{"compound": "adsorbate-free InN(10-10)", "system": "neutral C atom on N's site, 1.61 nm² surface cell", "method": "r²SCAN+rVV10", "remark": "this method missed its lab check", "segregation energy from the sixth atomic layer to the top atomic layer (negative if favourable) [eV]": -0.68, "segregation energy from the sixth atomic layer to the second atomic layer (negative if favourable) [eV]": -0.44, "segregation energy from the sixth atomic layer to the third atomic layer (negative if favourable) [eV]": -0.25, "segregation energy from the sixth atomic layer to the fourth atomic layer (negative if favourable) [eV]": -0.08}
{"compound": "dissociation of adsorbed CH3OH into adsorbed CH2OH and an adsorbed H atom on Al-terminated γ-TiAl(110)", "method": "harmonic transition-state theory on RPBE//rev-vdW-DF2", "log10 of the forward rate constant in s⁻¹ (200 °C)": -5.6, "log10 of the forward rate constant in s⁻¹ (300 °C)": -2.6, "log10 of the forward rate constant in s⁻¹ (400 °C)": -0.5, "log10 of the backward rate constant in s⁻¹ (300 °C, per site at unit coverages)": -0.4, "log10 of the reaction probability per collision from the gas (300 °C)": -16.4}
{"compound": "N in place of one Si atom 5.0 Å below the Si/Ti-terminated TiSi(210) surface", "system": "axes b < c < a", "method": "RPBE on rescaled rev-vdW-DF2 geometries", "remark": "the same calculation in rev-vdW-DF2 missed its lab check on pure metals", "substitution energy (N taken from gaseous NH3 minus 3/2 H2, Si returned to solid Si) [eV]": 1.82}
{"compound": "a-HfO2 with a surface OH coverage of 6.7 per nm²", "system": "bis(ethylcyclopentadienyl)ruthenium adsorbed, 1.19 nm² supercell", "method": "r²SCAN+rVV10", "remark": "crowded by its periodic images; one patch of a glass that a learned potential made", "change in the cell's dipole moment on adsorption (positive if its positive end points outward) [e Å]": 0.04, "zero-point correction to the adsorption energy [eV]": 0.02, "harmonic entropy of adsorption (250 °C, 1 bar) [J/(mol K)]": -185}
{"compound": "orthorhombic Al3Ni5", "space_group": "Cmmm, No. 65", "system": "Al_{Ni}, the 4h Ni site, with the a axis shorter than b", "method": "PBEsol + defect scattering theory", "remark": "not checked against measurements", "residual resistivity in the dilute limit (averaged over directions) [μΩ cm per at.%]": 23.4}
{"compound": "reaction CHI3(g) → CHI2(g) + I(g)", "method": "PBE0-D3(BJ)//ωB97X-D3(BJ)", "remark": "not checked against measurements", "bond dissociation energy at 0 K [eV]": 1.85}
{"compound": "β-Si3N4(0001) with 6.0 × 10¹⁴ cm⁻² OH and 6.0 × 10¹⁴ cm⁻² NH", "system": "reaction N-H* + Hf(NMe2)4 → N-Hf(NMe2)3* + HNMe2 (Hf(NMe2)4 = tetrakis(dimethylamido)hafnium), 1.50 nm² surface unit cell, gas-phase pressure of 10 Pa", "method": "transition-state theory on r²SCAN+rVV10", "remark": "this method missed its lab check on sticking probabilities; an upper limit; from a constrained structure, not a true saddle; other bonds change too; the final products' energy is unknown; the product isn't quite the equation's; the slab has a lower form; with estimated vibrations", "log10 of the net rate per site in s⁻¹, ignoring competing reactions (150 °C)": 0.5, "log10 of the net rate per site in s⁻¹, ignoring competing reactions (250 °C)": -0.2, "log10 of the net rate per site in s⁻¹, ignoring competing reactions (350 °C)": -0.6, "log10 of the net rate per site in s⁻¹, ignoring competing reactions (450 °C)": -0.9}
{"compound": "bare W(110) slab", "system": "I atom (bonded to 3 W of the surface) of reacted EtI (split into C2H5 (on W) and I (on W)), surface coverage 0.88 nm⁻²", "method": "RPBE ΔSCF on r²SCAN+rVV10 geometries", "remark": "not checked against measurements; other products may be lower", "core-level I 3d5/2 binding-energy shift (relative to I bonded to C in gaseous EtI, after adding the adsorbate-free surface's work function) [eV]": -1.39}
{"compound": "threefold-coordinated Si atom with one dangling bond and three N neighbours, near the interface between Si3N4 and the polar faces of GaN", "system": "5.1 Å into the amorphous Si3N4 from interface 2, the N face, (000-1), of GaN against Si3N4, total charge 0, reaction: Si-H + H′2 → Si-H′ + HH′", "method": "HSE06", "remark": "one path at one site in one model; a route with other bond changes is lower; not checked against measurements", "energy of the transition state relative to the neutral passivated site alone and H2 in the gas [eV]": 3.19}
{"compound": "an isolated pair of neutral Ge and In atoms", "system": "lowest electronic state found, spin-unrestricted", "method": "scalar-relativistic Hartree-Fock", "remark": "unlike r2SCAN's", "net number of unpaired spins (0.35 Å apart)": 3}
{"compound": "bare Ge(100), with buckled dimers (p(2×2))", "system": "N atom (bonded to 2 C and Si, and to Ge of the surface) of intact adsorbed SiMe3(NMe2), coverage 0.78 per nm²", "method": "r²SCAN ΔSCF on r²SCAN+rVV10 geometries", "remark": "its lab check passed, but had no case like this", "core-level N 1s binding energy (from the vacuum level of the adsorbate-free surface, calibrated to one measured line) [eV]": 404.62}
{"compound": "adsorbate-free Cu(111) surface", "system": "ordered monolayer of the alkyne C6H10 (R-C≡CH → RCC* + ½ H2, R = butyl), 2-molecule cell, 5.21 molecules/nm²", "method": "r²SCAN+rVV10 on rev-vdW-DF2 geometries", "remark": "this kind of calculation missed its lab check; such changes were mostly too negative", "change in work function on coating [eV]": -2.10}
{"compound": "a-TiO2 with a surface OH coverage of 4.1 per nm²", "system": "HfCl4 adsorbed on a full inhibitor layer of trimethoxy(propyl)silane (bound by Si(nPr)(OMe)3 + H* → SiC5H13O2* + CH4O; 2.0 per nm²), 1.46 nm² supercell", "method": "transition-state theory on HSE06-D3(BJ)//r²SCAN+rVV10", "remark": "not checked against measurements; it binds more strongly between the inhibitors; one patch of a glass that a learned potential made; with estimated vibrations", "Arrhenius activation energy of molecular desorption (250 °C) [eV]": 1.41, "log10 of the rate constant of molecular desorption in s⁻¹ (150 °C)": 1.7, "log10 of the rate constant of molecular desorption in s⁻¹ (250 °C)": 4.9, "log10 of the rate constant of molecular desorption in s⁻¹ (350 °C)": 7.1}
{"compound": "amorphous InGaO_x (In/Ga = 2/1)", "system": "In atom (bonded to 6 O; 3.09 Å from the defect) at an O vacancy holding two H (charge +2; as one H on metal and a hydroxyl; the missing O was bonded to 4 In; nearest metals In at 2.1 Å, In at 2.2 Å, In at 2.3 Å, In at 2.6 Å and In at 3.6 Å)", "method": "r2SCAN", "remark": "such values missed their lab check, which had only other elements; a learned potential made the glass", "quadrupole coupling C_Q of ¹¹⁵In [MHz]": -164, "field-gradient asymmetry η": 0.38}
{"compound": "bimolecular gas-phase exchange SiH(CH3)3 + Zn(C2H5)2 → SiH(CH2CH3)(CH3)2 + Zn(C2H5)(CH3)", "method": "r²SCAN-D4//ωB97X-D3(BJ)", "remark": "not checked against measurements", "reaction enthalpy at 298 K [kJ/mol]": -8.0}
{"compound": "gas-phase reaction Si(nPr)Cl3 + NH3 → SiCl3(NH2) + C3H8", "method": "r²SCAN-D4//PBE0-D3(BJ)", "remark": "not checked against measurements; the barrier from the reactants' complex may be much higher", "activation enthalpy at 298 K (one step, from separated reactants) [kJ/mol]": 191.2}
{"compound": "SiH4 on an initially clean, non-crystalline Al2O3 surface", "system": "coverage 0.90 × 10¹⁴ cm⁻², molecular state", "method": "r²SCAN+rVV10", "remark": "one small patch, and a learned potential made the glass; at best metastable, as a reacted form is lower in r2SCAN+rVV10", "shortest bond from adsorbate H to surface Al [Å]": 2.05, "largest change in Si-H bond length on adsorption [Å]": 0.028}
{"compound": "one Au atom on free-standing monolayer 1H-MoS2 with O in place of one S of the upper face", "method": "RPBE on r²SCAN+rVV10 geometries", "remark": "the same calculation in r2SCAN+rVV10 missed its lab check", "binding energy (at its deepest site, against the free atom, positive if bound) [eV]": 0.32, "energy relative to the free atom (at the transition state for passing through) [eV]": 6.26, "energy relative to an adatom on the pristine sheet (at its deepest site) [eV]": 0.01, "energy relative to an adatom on the pristine sheet (at the transition state for passing through) [eV]": 6.59}
{"compound": "decomposition of adsorbed AlH(CH3)2Cl to adsorbed AlH(CH3)Cl and adsorbed CH3 on Al-terminated θ-CuAl2(001)", "method": "harmonic transition-state theory on rev-vdW-DF2", "remark": "this method missed its lab check on barriers", "log10 of the backward rate constant in s⁻¹ (300 °C, per site at unit coverages)": 7.0}
{"compound": "gas-phase reaction AsH2(SiH3) → AsH + SiH4", "method": "PBE0-D3(BJ)", "remark": "not checked against measurements", "reaction enthalpy at 298 K [kJ/mol]": 188.3, "reaction entropy at 298 K and 1 bar [J/(mol K)]": 119}
{"compound": "isolated neutral S–Sb diatomic system", "system": "lowest of the calculated electronic states", "method": "scalar-relativistic r²SCAN", "energy of the next electron configuration found above the lowest (0.45 Å apart) [eV]": 0.97, "energy of the next electron configuration found above the lowest (0.5 Å apart) [eV]": 0.29, "energy of the next electron configuration found above the lowest (0.6 Å apart) [eV]": 0.55}
{"compound": "gas-phase reaction Zr(OMe)4(OMe2) → Zr(OMe)4 + Me2O", "method": "a collision-limit estimate on ωB97M-V//PBE0-D3(BJ)", "remark": "not checked against measurements", "log10 of an upper bound on the high-pressure rate constant in s⁻¹ (200 °C)": 12.1, "log10 of an upper bound on the high-pressure rate constant in s⁻¹ (300 °C)": 13.0}
{"compound": "Ru(0001) (clean surface)", "system": "tricarbonyl(trimethylenemethane)ruthenium adsorbed on a full inhibitor layer of methanethiol (bound by MeSH → CH3S* + ½ H2; 6.3 per nm²), 1.57 nm² supercell", "method": "optB88-vdW//r²SCAN+rVV10", "remark": "not checked against measurements", "molecular adsorption energy (negative if bound) [eV]": -0.40}
{"compound": "a stack of monoclinic HfO2(010) between Mo(110) electrodes with 5.6 more O per nm²", "system": "interface 2", "method": "LAK", "remark": "one small model of the interface; the same calculation in HSE06 failed its lab check on electron barriers", "hole barrier from the Fermi level to the oxide's VBM [eV]": 3.45}